DFT results

When Ti₂Nb₂CN₃ in P4mm is calculated with r2SCAN, the computed band gap is 0.00 eV.

We ran HISS on a (112̄0)-oriented lutetium(III) telluride surface in R3̄ (14.6-Å-thick slab) and found that its computed band gap is 2.04 eV.

We ran r²SCAN+D3(BJ)-ATM on Sr2Sn3O8 in C2/m and found that its computed band gap is 3.11 eV.

When a (001)-oriented PdTeI surface in P4₂/mmc (8.4-Å-thick slab) is calculated with LDA, the computed band gap is 0.00 eV.